compound & space group & system & functional & remark & net magnetization [Bohr magnetons per atom] \\
\hline
O'3-sodium manganese(III) oxide & - & - & rSCAN & - & 0.00 \\
AlFe$_3$H & Pm$\bar{3}$m & ε_[110] = -2.4%, uniaxial & GGA-PBEsol & - & 1.22 \\
alpha-manganese(II) telluride & P6$_3$/mmc & under uniaxial strain of +1% in the [1$\bar{1}$00] direction, other dimensions fixed & GGA-PBEsol & - & 0.00 \\
PtCo5Pd2 & P3m1 & - & r²SCAN & - & 1.24 \\
VNbO4 & Cmmm & - & GGA-PBEsol & - & 0.30 \\
NiO$_2$Zn & R$\bar{3}$m & in the unit cell of CdNiO$_2$ & GGA-PBEsol & - & 0.50 \\
cubic Bi2RuAlO6 & No. 225 & pressure: 2 GPa & GGA-PBEsol & doubtful & 0.05 \\
Co$_2$NbNi & P4/mmm & - & LDA (VWN) & - & 0.16 \\
PtS$_4$V & P2/m & external pressure of 2 GPa & LDA (VWN) & - & 0.18 \\
Ba$_2$CrGaO$_5$ & Imma & - & PBE+U & - & 0.00 \\
AuInMnNi & P4$_2$/mmc & - & GGA-PBEsol & - & 0.97 \\
stannite copper iron tin sulfide & - & under uniaxial strain of +4.5% in the [110] direction, other dimensions fixed & LDA & - & 0.45 \\